Computed values

compound; symmetry; system; theory; remark; result
short-circuited Al/KNbO₃/Al heterostructure (tetragonal P4mm film, all layers (001)-oriented); -; 16 cation planes thick, ending in NbO2 below and KO above, fcc Al strained to fit the film, abrupt single-domain model, polarized toward the top interface, planes counted from the interface that the polarization points away from; r²SCAN+rVV10; "not checked against measurements; an electrode reconstructed"; "out-of-plane polar displacement of cations relative to anions in cation layer 13 0.02 Å; out-of-plane polar displacement of cations relative to anions in cation layer 14 -0.02 Å; out-of-plane polar displacement of cations relative to anions in cation layer 15 -0.02 Å; out-of-plane polar displacement of cations relative to anions in cation layer 16 -0.29 Å"
WPt2; Immm; r2SCAN structure, axes a < b < c; HSE06 + Boltzmann transport with a constant mean free path; not checked against measurements; "orbital contribution to the transverse MR ratio (3-axis avg., B·λ = 100 T·nm) 0.63 %; orbital contribution to the transverse MR ratio (3-axis avg., B·λ = 1000 T·nm) 23 %; longitudinal orbital MR ratio [ρ(B) − ρ(0)]/ρ(0) at Bℓ = 100 T nm, three-axis mean 0.41 %; longitudinal orbital MR ratio [ρ(B) − ρ(0)]/ρ(0) at Bℓ = 1000 T nm, three-axis mean 14 %"
gaseous TeMe2; -; name: dimethyltellurium; B2GP-PLYP-D3(BJ)//ωB97X-D3(BJ); not checked against measurements; "IE_v 7.77 eV; adiabatic ionization energy (AIE) 7.74 eV"
pristine (0001) facet of α-phase Al₂O₃; -; "C atom (in C6H16NSi; bonded to 3 H and C; one of 4 alike) of reacted SiH3(NiPr2) (split into C6H16NSi (on Al and O) and H (on Al)), coverage 0.73 per nm²"; HSE06 ΔSCF on r²SCAN+rVV10 geometries; "not checked against measurements; other products may be lower"; C 1s CLS vs. the C site with 3 H and one C as bonded neighbors in gas-phase SiH₃(NiPr₂) -0.34 eV